When a Ga atom (neighbours O at 1.81, 1.86, 1.87 and 1.89 Å; nearest metal Zn at 2.94 Å; 4.55 Å from the defect) at an O vacancy holding one H (charge 0; as H on metal; the missing O was bonded to 2 In and 1 Zn; nearest metals In at 2.1 Å, Zn at 2.5 Å, In at 2.5 Å, Zn at 2.6 Å and Zn at 3.7 Å) in low-density amorphous InGaZnO4 (4.75 g/cm³) is calculated with r2SCAN (remark: a learned potential made the glass; this form is never the stable one in HSE06), the Ns↑ − Ns↓ in the atom's PAW sphere is 0.004 electrons, the np↑ − np↓ within the atomic PAW sphere is 0.005 electrons and the atomic d spin population ρd within the PAW radius is 0.001 electrons.